Compound  System  Theory  Remark  Result
graphite (0001)  one impact of a neutral 5 eV Ar atom, incident at 60° from the normal, on a line that passes 1.42 Å from C at the top and 1.17 Å from C at the top, slab at 0 K, depths below the host's highest atom, negative above it  r²SCAN molecular dynamics  one trajectory, not a mean  r(projectile–nearest atom) at t = 72.8 fs 2.58 angstrom; r(projectile–nearest atom) at t = 88.4 fs 2.80 angstrom; r(projectile–nearest atom) at t = 104 fs 3.09 angstrom; r(projectile–nearest atom) at t = 119.6 fs 3.26 angstrom; r(projectile–nearest atom) at t = 150.7 fs 3.46 angstrom; r(projectile–nearest atom) at t = 166.3 fs 3.68 angstrom
W(110) without adsorbates  one impact of a neutral 25 eV F atom, incident along the normal, aimed at a point 0.1 Å from the highest W atom, on a line that passes 0.10 Å from W at the top and 1.48 Å from W 2.1 Å below the top, slab at 0 K, depths below the host's highest atom, negative above it  r²SCAN molecular dynamics  the pseudopotentials make the closest collision's repulsion too high; one trajectory, not a mean  r(projectile–nearest atom) at t = 23.2 fs 2.68 angstrom